Simulation summary

Crystal & Symmetry & Functional & Remark & Formation energy [eV/atom] \\
\hline
Ti3Se & I-4, #82 & LDA & doubtful: it includes the strain energy of another functional's geometry & -0.73 \\